Simulation summary

Task: estimate the PBEsol on HSE06 geometries result for the Hᵢ–Zn_Al pair in α-aluminum(III) oxide (charge -1, spin 1/2, about C3 symmetry, nucleus: Al with 6 O at 1.86 to 1.98 Å, 2.79 Å from the atom with the most spin, mean of 6 alike) (remark: this charge is never the stable one; the isotropic part lacks core polarization).
Answer: ²⁷Al isotropic hyperfine coupling constant -3.07 MHz and ²⁷Al dipolar hyperfine coupling b (A_∥ = a_iso + 2b) 0.60 MHz